Simulation summary

We ran CHGNet 0.3.0 (machine-learned potential) on Y2S3 (space group Fddd) (+2% biaxial strain in the (001) plane, other dimensions held) and found that its total energy per atom referenced to zero strain is 5.450 meV atom⁻¹ and its mean in-plane stress σ∥ (positive = tensile) is 1.571 GPa.